{"compound": "TiWC", "space_group": "P3m1", "method": "PET-OMat-S (machine-learned potential)", "wavenumber of the lowest-lying optical phonon at the Brillouin zone centre (negative if imaginary) [cm^-1]": 184.2}
{"compound": "rock-salt PbS", "system": "(001) in-plane biaxial strain of +1.5%", "method": "PET-OMat-S (machine-learned potential)", "wavenumber of the lowest-lying optical phonon at the Brillouin zone centre (negative if imaginary) [cm^-1]": -41.35}